Crystal; Case; Functional; Density of states within about 0.4 eV of the Fermi level [states/eV per atom]
pyrite-type ruthenium oxide; selenium at the ruthenium position (Se(Ru)), substitution level 1/8; HSE06 hybrid DFT; 0.230